Calculated properties

We ran r2SCAN+rVV10 on diethylzinc on a clean ruthenium (0001) surface (coverage 0.63 per nm², reacted: split into ZnC2H5 (on Ru) and C2H5 (on Ru), 1 Zn-C bond opened) and found that its change in nonlocal dispersion energy on adsorption is -0.62 eV.

We ran r2SCAN+rVV10 on F₂ adsorbed on the clean, buckled-dimer Ge(100)-p(2×2) surface (coverage 0.78 per nm², reacted: split into 2 × F (on Ge), 1 F-F bond opened) and found that its change in nonlocal dispersion energy on adsorption is -0.07 eV.